Simulation summary

formula, space group, system, theory, remark, result
hexagonal germanium oxide, -, "Ge vacancy defect (VGe), charge -4, atom: O with 2 Ge at 1.75 to 1.92 Å, part of the defect", r2SCAN ΔSCF, such values missed their lab check; an unsure alignment, "binding-energy shift of the O 1s photoemission peak from its position in the defect-free material -3.36 eV; O 1s BE shift due to initial-state effects, relative to the perfect lattice -3.14 eV"
the aqueous cleavage of the Si-Si bond of Si(SiH3)F2-SiH3 (a cluster model of silicon) by H3PO4, -, "3 further explicit waters, etchant at 1 mol/L, associative path", ωB97M-V/SMD//B3LYP-D4, this method missed its lab check, electronic energy change on forming the reactant complex from the isolated reactants -43.4 kJ mol⁻¹; ΔE_elec of the intermediate (adduct) vs. separated reactants -43.9 kJ mol⁻¹; electronic energy of the second transition state relative to the separated reactants (Si-Si breaks and 2 H transfers) 36.6 kJ/mol; electronic energy change from the isolated reactants to the product complex -143.3 kJ mol⁻¹
amorphous Ga-Zn-O with Ga:Zn = 1:1, -, "O atom (bonded to 2 Ga and 2 Zn; 2.91 Å from the defect) at interstitial H (charge -1; as a hydroxyl; nearest metals Zn at 2.3 Å, Ga at 2.3 Å, Ga at 2.5 Å, Ga at 3.2 Å and Zn at 3.3 Å)", HSE06 on r2SCAN geometries, "such values missed their lab check; a learned potential made the glass; it may ionize in a larger cell; metals trap two of the electrons, and in HSE06 such forms are almost never as stable as charge +1; includes a lasting rearrangement of the glass", nuclear quadrupole coupling constant C_Q of ¹⁷O -1.62 MHz
amorphous InGaZnO_x (In/Ga/Zn molar ratio 1/3/2), -, "O atom (of a hydroxyl; neighbours Zn at 2.02 Å (which has 4 O), Ga at 2.14 Å (6 O), In at 2.28 Å (5 O); H at 0.972 Å; 0.97 Å from the defect) at interstitial H (charge +1; as a hydroxyl; nearest metals Zn at 2.4 Å, Zn at 2.5 Å, Ga at 2.6 Å, Zn at 2.7 Å and In at 2.7 Å)", LAK with a full core hole on r2SCAN geometries, such values missed their lab check; a learned potential made the glass, shift in the O K-edge absorption threshold with respect to the same atom without the defect 1.25 eV; shift of the intensity-weighted mean energy of the O K-edge absorption vs. the same atom with the defect absent 0.90 eV
gas-phase dissociative ionization e⁻ + Hacnac → acnac⁺ (rearranged) + H + 2 e⁻, -, "parent molecule: 4-methylamino-3-penten-2-one, acnac: the neutral radical of the 4-methylamino-3-penten-2-onato ligand", r2SCAN-D4//ωB97X-D3(BJ), -, 0 K thermochemical threshold energy 10.06 eV
wolfram, "Im3̄m, #229", "I trapped at a vacancy, vacancies in equilibrium, under 1 bar each of HI and H2, if no compound forms", r2SCAN+rVV10 on rescaled r2SCAN geometries, not checked against measurements, log10 of the iodine solubility (atoms per host atom) at 100 °C -74.4; log10 of the iodine solubility (atoms per host atom) at 400 °C -43.6; log10 of the iodine solubility (atoms per host atom) at 800 °C -29.3
bare W(110) versus amorphous SiO2 with 4.1 OH per nm², -, "initial uptake of tetrakis(ethylmethylamido)hafnium after the inhibitor acetylacetone (enol) (100 Pa; a full layer wherever it stays), precursor at 10 Pa", transition-state theory on rev-vdW-DF2//r2SCAN+rVV10 (no better than guessing on published processes), "this method missed its lab check on sticking probabilities; first steps on ideal surfaces, not a film's selectivity; one patch of a glass that a learned potential made; the slab has a lower form; this approach missed its lab check on selectivity; uptake on SiO2 may be too high", log10 of the relative uptake rate on W(110) versus SiO₂ at 150 °C -26.5; log10 of the relative uptake rate on W(110) versus SiO₂ at 250 °C -23.6; log10 of the relative uptake rate on W(110) versus SiO₂ at 350 °C -21.5
(0001) surface of LaF₃, -, "reaction La* + 3 F* + 3 SiCl4(g) → La vacancy + LaCl3(g) + 3 SiFCl3(g) at a top La atom (originally bonded to 9 F), 1.33 nm² cell", rev-vdW-DF2//r2SCAN+rVV10, r2SCAN+rVV10 missed its lab check on which materials etch, overall ΔE per removed atom 4.23 eV
amorphous In-Zn-O with In:Zn = 1:1, -, "O atom (bonded to 1 In and 3 Zn; 3.35 Å from the defect) at interstitial H (charge +1; as a hydroxyl; nearest metals Zn at 2.3 Å, Zn at 2.5 Å, In at 2.7 Å, Zn at 2.7 Å and In at 2.9 Å)", HSE06 on r2SCAN geometries, such values missed their lab check; a learned potential made the glass; includes a lasting rearrangement of the glass, nuclear quadrupole coupling constant C_Q of ¹⁷O -1.78 MHz
gas-phase reaction CH2F2 → CHF + HF, -, -, r2SCAN+rVV10//PBE0-D3(BJ), the same calculation in ωB97M-V missed its lab check on main-group barriers; the saddle lies below the separated products, activation enthalpy of an individual reaction step at 298 K 313.0 kJ mol⁻¹
c-boron nitride, -, "Cu interstitial defect (Cuᵢ), charge +1, no free-carrier scattering, 1e20 defects/cm³", HSE06 (partly with r2SCAN force constants) + T-matrix and Boltzmann transport, "the same calculation in r2SCAN missed its lab check on dopants that give free carriers; the defect's scattering is probably a little low; from a small supercell, whose images affect the defect strongly", average phonon-defect scattering rate at 3 THz due to force-constant changes only 9.8 ns⁻¹; average phonon-defect scattering rate at 4 THz due to force-constant changes only 62 ns⁻¹; average phonon-defect scattering rate at 6 THz due to force-constant changes only 790 ns⁻¹; average phonon-defect scattering rate at 8 THz due to force-constant changes only 180 ns⁻¹; average phonon-defect scattering rate at 12 THz due to force-constant changes only 140 ns⁻¹; average phonon-defect scattering rate at 16 THz due to force-constant changes only 170 ns⁻¹
Mo-Al compound Mo₃Al, "Pm3̄n, #223", "free-standing 0.43 nm thick (100) film, 3 atomic layers, both faces Al/Mo-terminated", PBEsol on rescaled r2SCAN geometries, functionals differ widely on its moments, "largest atomic moment, m_max 0.00 μB"